[HSE06 + SOC] CaLaCuSe2S (space group Cmcm), electrons: Seebeck coefficient α for a doping density of 1e+18/cm³ at 600 K = -542 uV/K, Seebeck coefficient α for a doping density of 1e+19/cm³ at 600 K = -345 uV/K, Seebeck coefficient α for a doping density of 1e+20/cm³ at 600 K = -160 uV/K, Seebeck coefficient α for a doping density of 1e+21/cm³ at 600 K = -46 uV/K
[r2SCAN + SOC] K2NiF4-type Ca2GeO4 (space group I4/mmm), holes: Seebeck coefficient α for a doping density of 1e+18/cm³ at 600 K = 721 uV/K, Seebeck coefficient α for a doping density of 1e+19/cm³ at 600 K = 523 uV/K, Seebeck coefficient α for a doping density of 1e+20/cm³ at 600 K = 327 uV/K, Seebeck coefficient α for a doping density of 1e+21/cm³ at 600 K = 146 uV/K
[HSE06 + SOC] dibarium trisilicate (space group P21/c), holes (remark: The holes are so heavy that they may hop rather than move in bands, which the calculation assumes): Seebeck coefficient α for a doping density of 1e+18/cm³ at 600 K = 790 uV/K, Seebeck coefficient α for a doping density of 1e+19/cm³ at 600 K = 592 uV/K, Seebeck coefficient α for a doping density of 1e+20/cm³ at 600 K = 393 uV/K, Seebeck coefficient α for a doping density of 1e+21/cm³ at 600 K = 198 uV/K
[r2SCAN + SOC] LaMg3Bi3 (space group R-3), electrons (remark: The undoped crystal's own electrons and holes change the coefficient by 10 μV/K or more up to 10¹⁹ per cm³ at 600 K and up to 10¹⁹ at 900 K, and the second set's often at heavier doping and lower temperature too. Those values, of which some even have their sign reversed, hang on the gap, and on giving electrons and holes the same relaxation time. r2SCAN usually makes a gap too narrow. HSE06 gives these bands a gap of 0.48 eV): Seebeck coefficient α for a doping density of 1e+18/cm³ at 600 K = -254 uV/K, Seebeck coefficient α for a doping density of 1e+19/cm³ at 600 K = -484 uV/K, Seebeck coefficient α for a doping density of 1e+20/cm³ at 600 K = -297 uV/K, Seebeck coefficient α for a doping density of 1e+21/cm³ at 600 K = -103 uV/K
[HSE06 + SOC] ordered InTe0.5S2.5 (space group P1), holes: Seebeck coefficient α for a doping density of 1e+18/cm³ at 600 K = 750 uV/K, Seebeck coefficient α for a doping density of 1e+19/cm³ at 600 K = 552 uV/K, Seebeck coefficient α for a doping density of 1e+20/cm³ at 600 K = 355 uV/K, Seebeck coefficient α for a doping density of 1e+21/cm³ at 600 K = 166 uV/K
[r2SCAN + SOC] HgAsP (space group R3m), holes (remark: The undoped crystal's own electrons and holes change the coefficient by 10 μV/K or more up to 10¹⁸ per cm³ at 600 K and up to 10¹⁹ at 900 K, and the second set's often at heavier doping and lower temperature too. Those values, of which some even have their sign reversed, hang on the gap, and on giving electrons and holes the same relaxation time. r2SCAN usually makes a gap too narrow. HSE06 gives these bands a gap of 0.70 eV): Seebeck coefficient α for a doping density of 1e+18/cm³ at 600 K = 283 uV/K, Seebeck coefficient α for a doping density of 1e+19/cm³ at 600 K = 394 uV/K, Seebeck coefficient α for a doping density of 1e+20/cm³ at 600 K = 204 uV/K, Seebeck coefficient α for a doping density of 1e+21/cm³ at 600 K = 49 uV/K
[r2SCAN + SOC] Ca5Nb4O15 (space group P-3m1), electrons: Seebeck coefficient α for a doping density of 1e+18/cm³ at 600 K = -755 uV/K, Seebeck coefficient α for a doping density of 1e+19/cm³ at 600 K = -557 uV/K, Seebeck coefficient α for a doping density of 1e+20/cm³ at 600 K = -362 uV/K, Seebeck coefficient α for a doping density of 1e+21/cm³ at 600 K = -175 uV/K
[r2SCAN + SOC] KLi3PbO4 (space group P-1), electrons: Seebeck coefficient α for a doping density of 1e+18/cm³ at 600 K = -504 uV/K, Seebeck coefficient α for a doping density of 1e+19/cm³ at 600 K = -308 uV/K, Seebeck coefficient α for a doping density of 1e+20/cm³ at 600 K = -134 uV/K, Seebeck coefficient α for a doping density of 1e+21/cm³ at 600 K = -37 uV/K
[r2SCAN + SOC] Y4N2Se2S (space group C2/m), holes: Seebeck coefficient α for a doping density of 1e+18/cm³ at 600 K = 625 uV/K, Seebeck coefficient α for a doping density of 1e+19/cm³ at 600 K = 428 uV/K, Seebeck coefficient α for a doping density of 1e+20/cm³ at 600 K = 237 uV/K, Seebeck coefficient α for a doping density of 1e+21/cm³ at 600 K = 93 uV/K
[r2SCAN + SOC] YInWO6 (space group P42nm), electrons: Seebeck coefficient α for a doping density of 1e+18/cm³ at 600 K = -733 uV/K, Seebeck coefficient α for a doping density of 1e+19/cm³ at 600 K = -535 uV/K, Seebeck coefficient α for a doping density of 1e+20/cm³ at 600 K = -337 uV/K, Seebeck coefficient α for a doping density of 1e+21/cm³ at 600 K = -142 uV/K
[r2SCAN + SOC] tungsten disulfide (space group P-6m2), electrons (remark: The undoped crystal's own electrons and holes change the coefficient by 10 μV/K or more up to 10¹⁸ per cm³ at 900 K, and the second set's often at heavier doping and lower temperature too. Those values hang on the gap, and on giving electrons and holes the same relaxation time. r2SCAN usually makes a gap too narrow. HSE06 gives these bands a gap of 1.59 eV): Seebeck coefficient α for a doping density of 1e+18/cm³ at 600 K = -686 uV/K, Seebeck coefficient α for a doping density of 1e+19/cm³ at 600 K = -489 uV/K, Seebeck coefficient α for a doping density of 1e+20/cm³ at 600 K = -296 uV/K, Seebeck coefficient α for a doping density of 1e+21/cm³ at 600 K = -133 uV/K
[HSE06 + SOC] Ba3CrO6 (space group Cmc21), holes: Seebeck coefficient α for a doping density of 1e+18/cm³ at 600 K = 720 uV/K, Seebeck coefficient α for a doping density of 1e+19/cm³ at 600 K = 521 uV/K, Seebeck coefficient α for a doping density of 1e+20/cm³ at 600 K = 321 uV/K, Seebeck coefficient α for a doping density of 1e+21/cm³ at 600 K = 108 uV/K
[r2SCAN + SOC] Ba4InNbO8 (space group Cmmm), electrons: Seebeck coefficient α for a doping density of 1e+18/cm³ at 600 K = -656 uV/K, Seebeck coefficient α for a doping density of 1e+19/cm³ at 600 K = -458 uV/K, Seebeck coefficient α for a doping density of 1e+20/cm³ at 600 K = -268 uV/K, Seebeck coefficient α for a doping density of 1e+21/cm³ at 600 K = -122 uV/K
[r2SCAN + SOC] ZnIn2TeSe3 (space group P1), electrons: Seebeck coefficient α for a doping density of 1e+18/cm³ at 600 K = -342 uV/K, Seebeck coefficient α for a doping density of 1e+19/cm³ at 600 K = -162 uV/K, Seebeck coefficient α for a doping density of 1e+20/cm³ at 600 K = -63 uV/K
[HSE06 + SOC] O3-NaRhO2, electrons: Seebeck coefficient α for a doping density of 1e+18/cm³ at 600 K = -728 uV/K, Seebeck coefficient α for a doping density of 1e+19/cm³ at 600 K = -529 uV/K, Seebeck coefficient α for a doping density of 1e+20/cm³ at 600 K = -333 uV/K, Seebeck coefficient α for a doping density of 1e+21/cm³ at 600 K = -154 uV/K
[HSE06 + SOC] Ag2BeSiTe4 (space group I-4), electrons: Seebeck coefficient α for a doping density of 1e+18/cm³ at 600 K = -526 uV/K, Seebeck coefficient α for a doping density of 1e+19/cm³ at 600 K = -331 uV/K, Seebeck coefficient α for a doping density of 1e+20/cm³ at 600 K = -159 uV/K, Seebeck coefficient α for a doping density of 1e+21/cm³ at 600 K = -70 uV/K
[HSE06 + SOC] MgZn2O3 (space group P-3m1), electrons: Seebeck coefficient α for a doping density of 1e+18/cm³ at 600 K = -419 uV/K, Seebeck coefficient α for a doping density of 1e+19/cm³ at 600 K = -227 uV/K, Seebeck coefficient α for a doping density of 1e+20/cm³ at 600 K = -77 uV/K
[HSE06 + SOC] Mg2NiH4 (space group C2/c), electrons: Seebeck coefficient α for a doping density of 1e+18/cm³ at 600 K = -644 uV/K, Seebeck coefficient α for a doping density of 1e+19/cm³ at 600 K = -446 uV/K, Seebeck coefficient α for a doping density of 1e+20/cm³ at 600 K = -252 uV/K, Seebeck coefficient α for a doping density of 1e+21/cm³ at 600 K = -98 uV/K
[r2SCAN + SOC] IrAsSe (space group Pca21), holes: Seebeck coefficient α for a doping density of 1e+18/cm³ at 600 K = 723 uV/K, Seebeck coefficient α for a doping density of 1e+19/cm³ at 600 K = 525 uV/K, Seebeck coefficient α for a doping density of 1e+20/cm³ at 600 K = 330 uV/K, Seebeck coefficient α for a doping density of 1e+21/cm³ at 600 K = 152 uV/K
[r2SCAN + SOC] Ca4PtO6 (space group R-3c), electrons: Seebeck coefficient α for a doping density of 1e+18/cm³ at 600 K = -806 uV/K, Seebeck coefficient α for a doping density of 1e+19/cm³ at 600 K = -608 uV/K, Seebeck coefficient α for a doping density of 1e+20/cm³ at 600 K = -410 uV/K, Seebeck coefficient α for a doping density of 1e+21/cm³ at 600 K = -216 uV/K
[HSE06 + SOC] La2O2(CN2) (space group P-3m1), holes: Seebeck coefficient α for a doping density of 1e+18/cm³ at 600 K = 852 uV/K, Seebeck coefficient α for a doping density of 1e+19/cm³ at 600 K = 654 uV/K, Seebeck coefficient α for a doping density of 1e+20/cm³ at 600 K = 455 uV/K, Seebeck coefficient α for a doping density of 1e+21/cm³ at 600 K = 255 uV/K
[HSE06 + SOC] NbSiSb (space group P4/nmm), electrons: Seebeck coefficient α for a doping density of 1e+18/cm³ at 600 K = -12 uV/K, Seebeck coefficient α for a doping density of 1e+19/cm³ at 600 K = -12 uV/K, Seebeck coefficient α for a doping density of 1e+20/cm³ at 600 K = -13 uV/K, Seebeck coefficient α for a doping density of 1e+21/cm³ at 600 K = -10 uV/K
[r2SCAN + SOC] antimony sulfobromide (space group Pnma), holes: Seebeck coefficient α for a doping density of 1e+18/cm³ at 600 K = 712 uV/K, Seebeck coefficient α for a doping density of 1e+19/cm³ at 600 K = 514 uV/K, Seebeck coefficient α for a doping density of 1e+20/cm³ at 600 K = 322 uV/K, Seebeck coefficient α for a doping density of 1e+21/cm³ at 600 K = 161 uV/K
[HSE06 + SOC] CaAgVO4 (space group Pnma), electrons: Seebeck coefficient α for a doping density of 1e+18/cm³ at 600 K = -675 uV/K, Seebeck coefficient α for a doping density of 1e+19/cm³ at 600 K = -477 uV/K, Seebeck coefficient α for a doping density of 1e+20/cm³ at 600 K = -282 uV/K, Seebeck coefficient α for a doping density of 1e+21/cm³ at 600 K = -110 uV/K